Within PBEsol+D3, the (010) surface of AlGaPAs in Pmc21 (13.6 Å film) is found to have an electron affinity of 4.20 eV.
The (11-20) surface of ZnCd2Te3 in P3m1 (4.6-Å-thick slab) was studied in AM05, where its electron affinity equals 3.14 eV.